First-principles data

r2SCAN+rVV10 predicts that the etch step (*O)2Si(OH)2 + H2O(g) + H2O(g) → (*O)Si(OH)3 + *OH + H2O(g) (H2O breaking the Si-O back bond, with a second H2O as the proton's relay; once the site has reacted with 1 H2O) on α-quartz SiO$_{2}$(10-10) with 7.6 vicinal silanols per nm² (1.31 nm² cell) (remark: this method missed its lab check on barriers; a higher saddle may lie on the way) has a ΔE‡ relative to the adsorbed reactants of 1.60 eV, a transition-state energy minus the sum of the isolated reactant energies of 0.21 eV and an activation energy of the reverse reaction starting from the adsorbed products of 0.58 eV.
rev-vdW-DF2//r2SCAN+rVV10 gives the etch step (*Ge)2GeF2 + HF(g) + NH3(g) → (*Ge)GeF3 + *GeH + NH3(g) (HF breaking the Ge-Ge back bond, with NH3 as the proton's relay; once the site has reacted with 1 HF) on (100) germanium with a 2×1 dimer reconstruction and every dimer atom singly H-terminated (1.28 nm² cell) (remark: r2SCAN+rVV10 missed its lab check on barriers) a ΔE‡ relative to the adsorbed reactants of 1.45 eV, a transition-state energy minus the sum of the isolated reactant energies of 0.30 eV and an activation energy of the reverse reaction starting from the adsorbed products of 0.60 eV.
r2SCAN+rVV10 predicts that the etch step (*Ge)(*GeF)(*Si)SiF + F(g) → (*Ge)(*GeF)SiF2 + *Si• (F• breaking the Si-Si back bond) on Si$_{0.5}$Ge$_{0.5}$(100)-(2×1), with one F on each dimer atom (at a site where one Si atom starts bonded to F at 1.59, Si at 2.36, Ge at 2.39, Ge at 2.47 Å, 1.22 nm² cell) (remark: this method missed its lab check on barriers; a barrierless path may exist; its electronic state is in doubt; one random arrangement of the alloy; semilocal DFT tends to lower or remove radicals' barriers; the etchant has already bound at the start; the saddle may be that of another motion) has a reaction barrier with respect to the path's starting point of 0.28 eV and a relative energy of the transition state, with the separated reactants as zero of -2.84 eV.
r2SCAN+rVV10 predicts that the reaction O-H* + ZnCl2 → O-ZnCl* + HCl (first ligand exchange) on hydroxylated (010) surface of β-Ga$_{2}$O$_{3}$ with terminal and bridging OH densities of 5.8 and 5.8 nm⁻², respectively (1.37 nm² cell) (remark: this method missed its lab check on barriers; a higher saddle may lie on the way; a lower path may exist; the saddle covers only a later part of the step) has a forward reaction barrier from the adsorbed state of 1.29 eV.
r2SCAN+rVV10 gives the etch step Br2(g) → Br (on 1 C and 1 Si) + Br (on 1 Si) (Br2 breaking its Br-Br bond) on bare 4H-SiC (11-20) slab (1.07 nm² cell) (remark: not checked against measurements) an intrinsic barrier from the adsorbed state of 0.00 eV, a relative energy of the transition state, with the separated reactants as zero of -1.41 eV and a transition-state energy relative to the final state, E$_{TS}$ − E$_{FS}$ of 0.76 eV.
rev-vdW-DF2//r2SCAN+rVV10 predicts that the etch step (*Si)GeBr3 + Br(g) → *Si• + GeBr4(g) (Br• breaking the last Ge-Si back bond, from the Ge side) on Si(111) with one H on each top Si atom (1.15 nm² cell) (remark: r2SCAN+rVV10 missed its lab check on barriers; a barrierless path may exist; semilocal DFT tends to lower or remove radicals' barriers) has an intrinsic barrier from the adsorbed state of 0.36 eV and an activation energy of the reverse reaction, measured from the adsorbed products of 0.71 eV.
RPBE//r2SCAN+rVV10 predicts that the etch step PF3(g) → F (on 3 Sr and 1 Ti) + PF2 (on 1 O and 2 Sr), with the surface's Ti-O, Sr-O and Sr-O parted (PF3 breaking its P-F bond) on bare (001) face of tetragonal-phase SrTiO$_{3}$, terminated by a SrO plane (1.21 nm² cell) (remark: not checked against measurements; the path starts from an adduct; the saddle covers only a later part of the step; the saddle may be that of another motion) has a reaction barrier with respect to the path's starting point of -0.32 eV, a relative energy of the transition state, with the separated reactants as zero of -2.36 eV and a highest overall barrier between any state and a later state on the energy profile of 0.00 eV.
RPBE//r2SCAN+rVV10 predicts that the etch step CH2F2(g) → CH2F (on 1 As) + F (on 1 Ga) (CH2F2 breaking its C-F bond) on pristine GaAs(110) (1.35 nm² cell) (remark: not checked against measurements) has a ΔE‡ relative to the adsorbed reactants of 1.11 eV, a transition-state energy minus the sum of the isolated reactant energies of 1.22 eV, a back-reaction barrier of 1.58 eV and an overall barrier height (largest energy of any state relative to any preceding state) of 1.22 eV.
RPBE//r2SCAN+rVV10 predicts that the reaction O-ZrCl3* + H2O → O-ZrCl2(OH)* + HCl (co-reactant's ligand exchange; following O-H* + ZrCl4 → O-ZrCl3* + HCl; the grafted Zr is bonded to one O and one OH of the surface) on a-HfO$_{2}$ (6.7 OH/nm²) (1.19 nm² cell) (remark: r2SCAN+rVV10 missed its lab check on barriers; a higher saddle may lie on the way; one patch of a glass that a learned potential made; the barrier may be largely the molecule's release from another site; the saddle may be that of another motion) has a barrier height ΔE‡ referenced to the adsorbed reactant state of 0.90 eV, an energy of the activated complex with the isolated reactants taken as zero of 0.51 eV, a reverse barrier height measured from the adsorbed product state of 0.13 eV and an overall energy barrier including desorption (largest rise from any state to a subsequent one) of 0.90 eV.
r2SCAN+rVV10 predicts that the reaction Ti(NMe2)3* → Ti(NMe2)2* + NMe2* (further dissociation; following Ti(NMe2)4 → Ti(NMe2)3* + NMe2*; the grafted Ti is bonded to four W of the surface) on bare W(110) facet (1.13 nm² cell) (remark: not checked against measurements) has an activation energy of 0.38 eV and a reverse barrier height E$_{b}$,rev of 0.49 eV.
RPBE//r2SCAN+rVV10 predicts that the reaction Si3H8(g) → Si2H5* + SiH3* (dissociative adsorption; Si2H5 goes to the Ge atom and SiH3 to the Sn atom) at neighbouring atoms of two dimers in one row (bare Ge and bare Sn) on otherwise hydrogen-covered germanium (001)-(2×1) surface (2.56 nm² cell) (remark: r2SCAN+rVV10 missed its lab check on barriers; a lower path may exist) has a forward reaction barrier from the adsorbed state of 0.54 eV, a ΔE‡ measured from the infinitely separated reactants of 0.95 eV, a reverse barrier height E$_{b}$,rev of 1.70 eV and an energetic span δE, max(E$_{j}$ − E$_{i}$) with state j after state i of 0.95 eV.
HSE06-D3(BJ)//r2SCAN+rVV10 with a ωB97M-V cluster correction predicts that the etch step (*N)SiF3 + SF4(g) → *N(SF3) + SiF4(g) (SF4 breaking the last Si-N back bond; once the site has reacted with 2 HF; the site also has a dative bond) on NH$_{2}$/NH-terminated β-Si$_{3}$N$_{4}$(0001) (6.0 NH$_{2}$/nm², 6.0 NH/nm²) (1.50 nm² cell) (remark: r2SCAN+rVV10 missed its lab check on barriers; a higher saddle may lie on the way; other bonds change too; the reference surface relaxed to a lower form; the saddle covers only a later part of the step) has a ΔE‡ relative to the adsorbed reactants of 1.86 eV and a transition-state energy minus the sum of the isolated reactant energies of 1.40 eV.